Calculated properties

formula  space group  case  theory  remark  surface energy per unit area [J m-2]
Cu2O  Pn-3m  (111) surface, 9.8 Å film  PBE+U  doubtful: it includes the strain energy of another functional's geometry  0.68